Calculated properties

Task: estimate the revPBE result for GeC (space group P-6m2) (remark: doubtful: it includes the strain energy of another functional's geometry).
Answer: relative total energy (Cm phase taken as zero) 825.3 meV/atom

Task: estimate the SevenNet-l3i5 (machine-learned potential) result for CdMgTe2 (space group P-4m2).
Answer: relative total energy (Cm phase taken as zero) -2.08 meV/atom

Q: What does rev-vdW-DF2 give for TlSe-type GaInSe2 (space group I4/mcm) (remark: doubtful)?
A: The relative total energy (Cm phase taken as zero) is 8.15 meV/atom.

Q: What does MS2 give for zinc-blende SiGe (space group F-43m) (remark: doubtful: it includes the strain energy of another functional's geometry)?
A: The relative total energy (Cm phase taken as zero) is 4.24 meV/atom.

Q: What does PET-OMat-S (machine-learned potential) give for MnCdS2 (space group R3m) (remark: not the ground state)?
A: The relative total energy (Cm phase taken as zero) is 12.94 meV/atom.

Task: estimate the revPBE+D3(BJ) result for ZnSiO3 (space group Pnma) (remark: doubtful: it includes the strain energy of another functional's geometry).
Answer: relative total energy (Cm phase taken as zero) -154.3 meV/atom

Task: estimate the PBE result for CuCo (space group R-3m) (remark: doubtful: it includes the strain energy of another functional's geometry).
Answer: relative total energy (Cm phase taken as zero) 1.50 meV/atom

Q: What does LDA give for Zn2MgO3 (space group P-3m1) (remark: doubtful: it includes the strain energy of another functional's geometry)?
A: The relative total energy (Cm phase taken as zero) is 23.11 meV/atom.

Q: What does Tersoff (force field) give for β-SiC?
A: The relative total energy (Cm phase taken as zero) is -469.1 meV/atom.

Q: What does vdW-DF-cx give for Zn2SSe (space group R3m)?
A: The relative total energy (Cm phase taken as zero) is 6.12 meV/atom.

Task: estimate the PET-OMAD-S (machine-learned potential) result for SiSn (space group P63/mmc).
Answer: relative total energy (Cm phase taken as zero) 69.07 meV/atom

Q: What does SevenNet-0 (machine-learned potential) give for CdSnO3 (space group Pnma)?
A: The relative total energy (Cm phase taken as zero) is -95.43 meV/atom.